Calculations on Zr2Hf2Se7Te (space group Pm, No. 6) (under uniaxial strain of -1.5% in the [100] direction) with HSE06+D3 yield a cell parameter a of 6.442 Å, a cell parameter along the b axis of 3.802 Å, a cell parameter along the c axis of 12.85 Å, a calculated density of 6.437 g/cc, a mean NN distance of 2.671 Å and a shortest Hf nearest-neighbour distance of 2.639 Å.

Calculations on Pt5GaAs (space group P4/mmm) with GGA-PBEsol yield an E_f of -0.37 eV per atom.

With GGA-PBEsol, we obtain for AlFe3 (space group I4/mmm, No. 139) a density of states within about 0.2 eV of the Fermi energy of 0.905 states/eV per atom, a spin polarization near E_F of -40.75 % and a largest atomic spin magnetic moment of 2.311 μ_B. Experiment gives AlFe3 (phase not stated) an ordered moment of 2.18 μB (for Fe, Fe B site, ordered alloy).

With GGA-PBEsol, we obtain for InRhRuHf (space group P4/nmm, No. 129) an energy relative to the F-43m ordering of -10.95 meV per atom.

With rigid-ion Morse (force field), we obtain for TiAl2BaO6 (space group R3, No. 146) (R3 ordered phase, 33% dissimilar pairs) a configurational energy relative to the ordered R-3 structure containing 67% unlike pairs of 121.5 meV per atom.

With GW (G0W0 from PBEsol), we obtain for C4HN5 (space group P21/c, No. 14) a theoretical band gap of 6.60 eV.

With PET-OMAD-S (machine-learned potential), we obtain for AlCdMg6 (space group P4/mmm, No. 123) an atomic volume of 20.9 Å3/atom.

Calculations on FeRh5 (space group P4/mmm, No. 123) with SevenNet-0 (machine-learned potential) yield a Hill shear modulus of 60.22 GPa, a modulus of elasticity (Hill average) of 162.5 GPa, an elastic stiffness coefficient c11 of 262.4 GPa, an elastic stiffness coefficient c12 of 103.6 GPa, an elastic stiffness coefficient c13 of 167.6 GPa and an elastic stiffness coefficient c33 of 219.6 GPa.